DFT results

[DFT-PBEsol] Mg3Zn3S2Te3Se in Cm, +2% uniaxial strain along [010], other dimensions held (remark: without LO-TO splitting): ω_max(Γ) = 318 cm^-1